First-principles data

With DFT (r2SCAN), we obtain for spinel Cr2ZnSe4 an energy of formation of -0.87 eV per atom.